DFT results

crystal; space group; system; method; remark; result
hexagonal As2O9Si3; P63/m; -; PBE+D3(BJ); -; directionally averaged hole effective mass (harmonic mean) 3.140 mₑ
tetragonal CdMoO6Te; P-421m; 2D sheet, number of layers: 1; optB88-vdW; -; electron effective mass 1.09 mₑ
hexagonal BiCu2Ga; P-6m2; Pb atom occupying a Bi lattice site, 1/8 substitution; AM05; doubtful; electronic DOS in a window of about ±0.4 eV centered on the Fermi energy 0.299 states/eV per atom
monoclinic NbS2Se2W; Cm; 2D sheet, N = 2 layers; PBE+D3(BJ); doubtful; workfunction 5.38 eV
hexagonal CHf; P63mc; N atom occupying a C lattice site (site 1 of 2), 25% N substitution; DFT (PBE); -; "unit-cell edge length a 3.661 angstrom; c lattice constant 10.59 angstrom; ⟨d⟩ from the doped site to its 4 NNs 2.151 angstrom; relative change in mean atomic volume -2.261 %"
wurtzite ClCu; P63mc; (11-20) slab, 3.8 Å thick film; DFT (LDA); -; E_vac − E_CBM 3.65 eV
rhombohedral HfO6SnZn2; R3; -; DFT (r2SCAN); -; "unit-cell edge length a 5.276 angstrom; c lattice constant 14.19 angstrom"
PtNi3Al4; Cmmm; (100) surface, 14.6 Å film; DFT (PBE); doubtful: it includes the strain energy of another functional's geometry; surface energy per unit area 2.17 J/m²
rhombohedral AsHg2I; R3m; -; DFT (LDA); -; ΔEf -0.17 eV atom⁻¹
rhombohedral ordered Mg0.5Zn0.5Te; R3m; (11-20) slab, 4.4 Å thick film; PBE0@PBE; -; calculated bandgap 4.13 eV
monoclinic BiI2SbSe2; P21/m; 2D sheet, number of layers: 1; PET-OMat-S+D3(BJ) (machine-learned potential); -; ΔEf -0.43 eV atom⁻¹
rhombohedral S3SbTl3; R3m; neutral S antisite on the Sb site, 28-atom supercell, referenced to the pure elements; DFT (PBEsol); -; formation enthalpy 1.79 eV